With DFT-r2SCAN, we obtain for MgAlRhO4 (space group Imma) a magnetization M of 0.00 Bohr magnetons per atom.